{"formula": "gas-phase DI process e⁻ + MgH(NiPr2) → 2e⁻ + MgH⁺ + NiPr2", "xc": "ωB97M-V//ωB97X-D3(BJ)", "remark": "not checked against measurements", "minimum energy thermochemically required for the reaction at 0 K [eV]": 10.00}
{"formula": "amorphous InGaO_x (In/Ga = 1/1)", "case": "O atom (bonded to 2 In and 1 Ga; 3.29 Å from the defect) at an O vacancy (charge 0; the missing O was bonded to 3 In and 1 Ga; nearest metals Ga at 1.6 Å, In at 2.1 Å, In at 2.6 Å, In at 2.6 Å and Ga at 3.6 Å)", "xc": "LAK on r²SCAN geometries", "remark": "such values missed their lab check; a learned potential made the glass", "¹⁷O quadrupolar coupling constant C_Q [MHz]": 1.59}